Calculated properties

crystal	space group	method	formation enthalpy [eV atom⁻¹]	experimental value
Ba₅Hf₄O₁₇Zr₂	Cmmm	HSE06	-3.44	-
BiO₂Rb	C2/c	r²SCAN+rVV10	-1.51	-
two-layer pseudowollastonite (CaSiO3)	C2/c	r²SCAN	-3.26	formation enthalpy = -377.4 kcal/mol (α (pseudowollastonite), 298 K)
Li₂Te	P4/nmm	HSEsol	-1.12	Li2Te (Fm-3m): formation enthalpy = -85 kcal/mol, or -1.23 eV/atom (298 K)
NiZr(BO3)2	R-3	GGA-PBE	-2.32	-
TaTe2	Cm	r²SCAN+rVV10	-0.40	-
Fe₂GeSe₄	P4̄2m	r²SCAN	-0.35	-
thiospinel Cr₂MnS₄	-	HSE06	-1.14	-